CdV2O6 [C2/m] | r2SCAN | specific heat at constant volume at 298 K: 0.531 J/(g K)
O<sub>7</sub>Sr<sub>2</sub>Ta<sub>2</sub> [C2/m] | r2SCAN | main Raman peak position: 855 1/cm | percent area of the most intense Raman band: 39 | differential Raman cross section per unit volume of the strongest line: 130 ×10⁻⁹ per cm per sr | Raman efficiency summed over all modes: 320 ×10⁻⁹ per cm per sr | directionally averaged high-frequency permittivity: 3.09
Hg4TeSeS2 [I-42m] | r2SCAN + spin-orbit coupling (remark: The undoped crystal's own electrons and holes change the coefficient by 10 μV/K or more up to 10¹⁹ per cm³ at 300 K, up to 10²⁰ at 600 K and up to 10²⁰ at 900 K, and the second set's often at heavier doping and lower temperature too. Those values, of which some even have their sign reversed, hang on the gap, and on giving electrons and holes the same relaxation time. r2SCAN usually makes a gap too narrow) | intrinsic Seebeck coefficient at 300 K with DOS scattering: -115 uV/K | intrinsic Seebeck coefficient at 600 K with DOS scattering: -87 uV/K | intrinsic Seebeck coefficient at 900 K with DOS scattering: -73 uV/K
Na2Dy2B2TeO10 [P21/c], at 600 K | r2SCAN | percentage ratio of third-order to harmonic forces under classical thermal sampling: 20 | 4ph percentage of the scattering rate of heat-carrying modes: 16 | coherences' conductivity κ<sub>C</sub> as a percentage of total lattice thermal conductivity: 28